Calculated properties

When Co3 Mn1 Se4 (space group P-43m) is calculated with DFT-LDA, the DOS near EF (about ±0.4 eV) is 0.959 states/eV per atom, the DOS spin polarization near EF is -3.20 % and the largest local spin magnetic moment μ_spin is 0.464 μ_B.

We ran r²SCAN+D3(BJ) on P1 Se2 Zr2 (space group C2/m) and found that its DOS near EF (about ±0.4 eV) is 0.305 states/eV per atom and its highest zone-center phonon frequency of the computed cell is 377.5 cm-1.

When As1 Ca1 Mn1 P1 Rh1 (space group Imm2) is calculated with optB86b-vdW, the DOS near EF (about ±0.4 eV) is 0.542 states/eV per atom.

When NbSi2 (niobium disilicide) (space group P2_1/m) is calculated with r²SCAN-L, the DOS near EF (about ±0.4 eV) is 0.390 states/eV per atom.